| formula | symmetry | system | theory | remark | result |
|---|---|---|---|---|---|
| electron-induced loss of a singly charged hydrogen cation from gas-phase MoH2Cl2 leaving neutral MoHCl2 and 2 free electrons | - | - | B2GP-PLYP-D3(BJ)//ωB97X-D3(BJ) | not checked against measurements | thermochemical onset at 0 K 16.04 eV |
| SiMe3(OEt) adsorbed on bare θ-TaN(0001), ending in Ta | - | coverage 1.12 per nm², reacted: split into SiC4H11O (on Ta), CH2 (on Ta) and H (on Ta), 1 Si-C and 1 C-H bonds opened | r²SCAN+rVV10 | this method missed its lab check; the surface is metastable, as it has a lower form; other products may be lower | reactive adsorption energy from the gas (negative if exothermic) -4.82 eV |
| low-density a-InGaZnO4 (ρ = 5.24 g/cm³) | - | Ga atom (bonded to 4 O; 3.81 Å from the defect) at an O vacancy holding one H (charge -1; as H on metal; the missing O was bonded to 2 Ga and 2 Zn; nearest metals Ga at 1.8 Å, Zn at 2.5 Å, Ga at 2.9 Å, In at 3.3 Å and Zn at 3.5 Å) | HSE06 on r²SCAN geometries | such values missed their lab check; a learned potential made the glass; it may ionize in a larger cell; metals trap two of the electrons, and in HSE06 such forms are almost never as stable as charge +1; includes a lasting rearrangement of the glass | ⁷¹Ga NMR quadrupolar coupling parameter C_Q 17.6 MHz |
| aqueous conversion of [Fe(C4H5NO4)(H2O)3]⁺ (octahedral, sextet, ligand bound by 1 amine N and 2 carboxyl O) to [Fe(C4H5NO4)(H2O)4]⁺ (capped trigonal prismatic, sextet, ligand bound by 1 amine N and 2 carboxyl O) | - | balanced by liquid water; ligand, in any protonation state: iminodiacetate | PBE0-D3(BJ)/SMD//B3LYP-D4 with no outer waters | not checked against measurements | ΔG° at 25 °C 27.8 kJ/mol |
| SiHOC(CH3)(CHC(CH3)(O))_ad → acac_ad + SiH_ad on NiSi2(111) (Si termination) | - | acac: acetylacetonate | r²SCAN+rVV10//rev-vdW-DF2 | the same calculation in rev-vdW-DF2 missed its lab check | forward activation barrier from the adsorbed reactant 1.44 eV |
| zinc-blende GaAs | F-43m | interstitial Na, charge +1 | HSE06 (partly with r²SCAN force constants) + T-matrix | not checked against measurements; the defect's scattering is probably a little low; a weak resonance can come from the cell's size | phonon-scattering resonance frequency f_res 3.7 THz |
| TaSi2(10-12) slab with one Sn atom substituted at the Ta site 0.8 Å below its Si-terminated surface | - | tin relaxes away from the ideal site | BEEF-vdW on rescaled rev-vdW-DF2 geometries | the same calculation in rev-vdW-DF2 missed its lab check on pure metals; reference state: metastable, as a structure with a displaced host atom lies lower | ΔE_seg (this site minus the equivalent site at 4.2 Å depth) -3.44 eV |
| gas-phase DEA channel RhF2(NH2) + e⁻ → RhF2⁻ + NH2 | - | - | ωB97M-V//ωB97X-D3(BJ) | not checked against measurements; a ground state's spin is unsure | thermochemical onset at 0 K -0.72 eV |